First-principles data

When polar orthorhombic (Pca21) HfO2 with Si on 6.25% of the cation sites and uncompensated vacancies on 1.56% of the O sites (stress-free, one quasi-random Hf30Si2O63 cell, single domain, axis 1 the long one and 3 along the polarization as counted from fluorite) is calculated with HSE06 (remark: not checked against measurements), the d33 is -3.6 pm/V, the d31 is -7.8 pm/V, the d32 is 0.2 pm/V, the d15 is -12.8 pm/V, the d24 is 6.6 pm/V and the film piezoelectric modulus d33,f under substrate clamping, along c is -4.99 pm/V.
When wurtzite AlN with Sb on 16.7% of the cation sites (stress-free, one quasi-random Al40Sb8N48 cell, single domain) is calculated with r2SCAN (remark: the same calculation in r2SCAN+rVV10 missed its lab check), the d33 is 3.1 pm/V, the d31 is -0.8 pm/V, the d15 is -0.7 pm/V and the film piezoelectric modulus d33,f under substrate clamping, along c is 2.60 pm/V.
We ran PBEsol on wz-AlN:Mg,Zr with 12.5% Mg and 12.5% Zr as percentages of all cation sites (stress-free, one quasi-random Al36Mg6Zr6N48 cell, single domain) (remark: the same calculation in r2SCAN+rVV10 missed its lab check) and found that its d33 is 18.7 pm/V, its d31 is -6.7 pm/V, its d15 is -3.1 pm/V and its film piezoelectric modulus d33,f under substrate clamping, along c is 11.58 pm/V.
When wurtzite Al0.75Sc0.25N with Ca on 4.17% of the cation sites and Hf on 4.17% of the cation sites (stress-free, one quasi-random Al32Sc12Hf2Ca2N48 cell, single domain) is calculated with r2SCAN+rVV10 (remark: this method missed its lab check), the d33 is 17.7 pm/V, the d31 is -6.7 pm/V, the d15 is -3.1 pm/V and the film piezoelectric modulus d33,f under substrate clamping, along c is 10.10 pm/V.
When polar orthorhombic (Pca21) Hf0.5Zr0.5O2 with Co on 9.38% of the cation sites and compensating vacancies on 4.69% of the O sites (stress-free, one quasi-random Zr15Hf14Co3O61 cell, single domain, axis 1 the long one and 3 along the polarization as counted from fluorite) is calculated with r2SCAN (remark: not checked against measurements), the d33 is -1.6 pm/V, the d31 is 1.7 pm/V, the d32 is -2.8 pm/V, the d15 is 3.8 pm/V, the d24 is 15.6 pm/V and the film piezoelectric modulus d33,f under substrate clamping, along c is -2.06 pm/V.
When wz-AlN:B,Y with 8.33% B and 8.33% Y as percentages of all cation sites (stress-free, one quasi-random Al40B4Y4N48 cell, single domain) is calculated with PBEsol (remark: the same calculation in r2SCAN+rVV10 missed its lab check), the d33 is 8.5 pm/V, the d31 is -3.3 pm/V, the d15 is -3.2 pm/V and the film piezoelectric modulus d33,f under substrate clamping, along c is 6.04 pm/V.
We ran PBEsol on wurtzite-type Al<sub>0.75</sub>Sc<sub>0.25</sub>N doped with beryllium on 4.17% of the cation sites and oxygen on 4.17% of the anion sites (stress-free, one quasi-random Al34Sc12Be2N46O2 cell, single domain) (remark: the same calculation in r2SCAN+rVV10 missed its lab check) and found that its d33 is 19.5 pm/V, its d31 is -7.1 pm/V, its d15 is -2.6 pm/V and its film piezoelectric modulus d33,f under substrate clamping, along c is 11.30 pm/V.
We ran r2SCAN on Ce-doped polar orthorhombic Hf<sub>0.5</sub>Zr<sub>0.5</sub>O<sub>2</sub> (Pca2₁) with Ce on 3.12% of cation sites (stress-free, one quasi-random Zr16Hf15CeO64 cell, single domain, axis 1 the long one and 3 along the polarization as counted from fluorite) (remark: not checked against measurements) and found that its d33 is -1.9 pm/V, its d31 is -3.7 pm/V, its d32 is -2.3 pm/V, its d15 is -3.3 pm/V, its d24 is 7.6 pm/V and its film piezoelectric modulus d33,f under substrate clamping, along c is -3.68 pm/V.
We ran HSE06 on wz-AlN:Ga,Lu with 8.33% Ga and 8.33% Lu as percentages of all cation sites (stress-free, one quasi-random Al40Ga4Lu4N48 cell, single domain) (remark: the same calculation in r2SCAN+rVV10 missed its lab check) and found that its d33 is 6.6 pm/V, its d31 is -2.7 pm/V, its d15 is -3.1 pm/V and its film piezoelectric modulus d33,f under substrate clamping, along c is 4.69 pm/V.
When La,Ge-codoped polar orthorhombic (Pca2_1) Hf<sub>0.5</sub>Zr<sub>0.5</sub>O<sub>2</sub> with La on 12.5% and Ge on 6.25% of the cation sites and compensating vacancies on 3.12% of the O sites (stress-free, one quasi-random Hf13Zr13La4Ge2O62 cell, single domain, axis 1 the long one and 3 along the polarization as counted from fluorite) is calculated with r2SCAN+rVV10 (remark: not checked against measurements), the d33 is -1.5 pm/V, the d31 is 0.7 pm/V, the d32 is -0.8 pm/V, the d15 is 8.4 pm/V, the d24 is 23.6 pm/V and the film piezoelectric modulus d33,f under substrate clamping, along c is -1.60 pm/V.
When Pca2₁ HfO<sub>2</sub> with Al on 3.12% and V on 3.12% of the cation sites (stress-free, one quasi-random Hf30AlVO64 cell, single domain, axis 1 the long one and 3 along the polarization as counted from fluorite) is calculated with HSE06 (remark: not checked against measurements), the d33 is -2.1 pm/V, the d31 is -10.0 pm/V, the d32 is -0.5 pm/V, the d15 is -10.7 pm/V, the d24 is 8.1 pm/V and the film piezoelectric modulus d33,f under substrate clamping, along c is -4.15 pm/V.
We ran HSE06 on polar orthorhombic (Pca21) HfO2 with La on 12.5% of the cation sites, Ge on 6.25% of the cation sites and compensating vacancies on 3.12% of the O sites (stress-free, one quasi-random Hf26La4Ge2O62 cell, single domain, axis 1 the long one and 3 along the polarization as counted from fluorite) (remark: not checked against measurements; the polar phase is strongly distorted; uncertain, as one strain is very soft) and found that its d33 is -6.7 pm/V, its d31 is -10.9 pm/V, its d32 is 6.8 pm/V, its d15 is -85.3 pm/V and its d24 is -7.8 pm/V.
We ran PBEsol on polar o-Hf<sub>0.75</sub>Zr<sub>0.25</sub>O<sub>2</sub> with 3.12% of the cations replaced by Ba and 1.56% of the O sites left vacant as compensation (stress-free, one quasi-random Hf23Zr8BaO63 cell, single domain, axis 1 the long one and 3 along the polarization as counted from fluorite) (remark: not checked against measurements) and found that its d33 is -2.2 pm/V, its d31 is -2.4 pm/V, its d32 is -3.0 pm/V, its d15 is -2.9 pm/V, its d24 is 7.1 pm/V and its film piezoelectric modulus d33,f under substrate clamping, along c is -3.96 pm/V.
When wurtzite AlN with Zn on 4.17% of the cation sites and V on 2.08% of the cation sites (stress-free, one quasi-random Al45Zn2VN48 cell, single domain) is calculated with HSE06 (remark: the same calculation in r2SCAN+rVV10 missed its lab check), the d33 is 5.5 pm/V, the d31 is -2.2 pm/V, the d15 is -2.5 pm/V and the film piezoelectric modulus d33,f under substrate clamping, along c is 4.12 pm/V.
We ran r2SCAN on wurtzite AlN containing 4.17 at.% yttrium relative to total cations (stress-free, one quasi-random Al46Y2N48 cell, single domain) (remark: the same calculation in r2SCAN+rVV10 missed its lab check) and found that its d33 is 5.8 pm/V, its d31 is -2.4 pm/V, its d15 is -2.9 pm/V and its film piezoelectric modulus d33,f under substrate clamping, along c is 4.34 pm/V.
We ran HSE06 on wz-GaN:Zn,Mo with 6.25% Zn and 2.08% Mo as percentages of all cation sites (stress-free, one quasi-random Ga44Zn3MoN48 cell, single domain) (remark: the same calculation in r2SCAN+rVV10 missed its lab check) and found that its d33 is 2.6 pm/V, its d31 is -1.4 pm/V, its d15 is -2.8 pm/V and its film piezoelectric modulus d33,f under substrate clamping, along c is 1.86 pm/V.
When wurtzite AlN containing 4.17 at.% iron relative to total cations (stress-free, one quasi-random Al46Fe2N48 cell, single domain) is calculated with PBEsol (remark: the same calculation in r2SCAN+rVV10 missed its lab check), the d33 is 6.0 pm/V, the d31 is -2.5 pm/V, the d15 is -3.0 pm/V and the film piezoelectric modulus d33,f under substrate clamping, along c is 4.45 pm/V.
When wurtzite GaN containing 25 at.% scandium relative to total cations (stress-free, one quasi-random Ga36Sc12N48 cell, single domain) is calculated with r2SCAN+rVV10 (remark: this method missed its lab check), the d33 is 8.9 pm/V, the d31 is -3.6 pm/V, the d15 is -3.4 pm/V and the film piezoelectric modulus d33,f under substrate clamping, along c is 5.64 pm/V.
We ran r2SCAN+rVV10 on Ti-doped polar orthorhombic HfO<sub>2</sub> (Pca2₁) with Ti on 12.5% of cation sites (stress-free, one quasi-random Hf28Ti4O64 cell, single domain, axis 1 the long one and 3 along the polarization as counted from fluorite) (remark: not checked against measurements; functionals disagree widely) and found that its d33 is -2.6 pm/V and its film piezoelectric modulus d33,f under substrate clamping, along c is -4.80 pm/V.
When wurtzite ZnO with 8.33% Li on the cation sublattice compensated by V_O on 4.17% of O sites (stress-free, one quasi-random Zn44Li4O46 cell, single domain) is calculated with LDA (remark: the same calculation in r2SCAN+rVV10 missed its lab check), the d33 is 13.0 pm/V, the d31 is -6.4 pm/V, the d15 is -14.8 pm/V and the film piezoelectric modulus d33,f under substrate clamping, along c is 6.49 pm/V.
When wurtzite-structure GaN with 18.8% cation-site occupancy by titanium and 6.25% charge-compensating metal-site vacancies (stress-free, one quasi-random Ga36Ti9N48 cell, single domain) is calculated with PBEsol (remark: the same calculation in r2SCAN+rVV10 missed its lab check), the d33 is 5.1 pm/V, the d31 is -2.0 pm/V, the d15 is -2.2 pm/V and the film piezoelectric modulus d33,f under substrate clamping, along c is 3.76 pm/V.
We ran LDA on wurtzite Ga<sub>0.75</sub>Sc<sub>0.25</sub>N containing 2.08 at.% boron relative to total cations (stress-free, one quasi-random Ga35Sc12BN48 cell, single domain) (remark: the same calculation in r2SCAN+rVV10 missed its lab check) and found that its d33 is 9.7 pm/V, its d31 is -3.9 pm/V, its d15 is -3.4 pm/V and its film piezoelectric modulus d33,f under substrate clamping, along c is 5.98 pm/V.
We ran PBEsol on wurtzite AlN with In on 16.7% of the cation sites, with the dopants filling whole columns along c (stress-free, Al40In8N48 cell, single domain) (remark: the same calculation in r2SCAN+rVV10 missed its lab check) and found that its d33 is 5.9 pm/V, its d31 is -2.6 pm/V, its d15 is -3.8 pm/V and its film piezoelectric modulus d33,f under substrate clamping, along c is 4.33 pm/V.
When wz-Al<sub>0.67</sub>Sc<sub>0.33</sub>N:Ca,Si with 8.33% Ca and 8.33% Si as percentages of all cation sites (stress-free, one quasi-random Al24Sc16Si4Ca4N48 cell, single domain) is calculated with r2SCAN+rVV10 (remark: this method missed its lab check), the d33 is 24.5 pm/V, the d31 is -9.0 pm/V, the d15 is -2.9 pm/V and the film piezoelectric modulus d33,f under substrate clamping, along c is 12.68 pm/V.